Simulation summary

| compound | case | theory | remark | log10(k/s⁻¹) from the adsorbed state at 250 °C |
|---|---|---|---|---|
| OH-terminated amorphous SiO2 (4.1 OH nm⁻²) | reaction O-H* + HfCp(NMe2)3 → O-Hf(C5H5)(NMe2)2* + HNMe2 (HfCp(NMe2)3 = (cyclopentadienyl)tris(dimethylamido)hafnium) at a full inhibitor layer of butylphosphonic acid (bound by BuPO3H2 + OH* → PC4H10O3* + H2O; 3.4 per nm²), less one molecule per cell,, cell footprint 1.45 nm², gas pressure set to 10 Pa | transition-state theory on rev-vdW-DF2//r2SCAN+rVV10 | not checked against measurements; a spectator ligand has slipped on or left its metal; one patch of a glass that a learned potential made; the slab has a lower form; with estimated vibrations | -3.3 |